Calculated properties

- Cd displaced from its lattice site in GaP at +1% strain: PBEsol with the dimer method energy barrier to the displaced atom's return 0.208 eV
- Tl displaced from its lattice site in GaSb at +1% strain: PBEsol with the dimer method energy barrier to the displaced atom's return 0.525 eV
- Al displaced from its lattice site in AlAs at −1% strain: VASP (LDA) energy barrier to the displaced atom's return 0.575 eV, defect-pair relaxation volume -8.00 Å³
- Cd displaced from its lattice site in InSb: VASP (LDA) energy barrier to the displaced atom's return 0.260 eV, defect-pair relaxation volume -22.8 Å³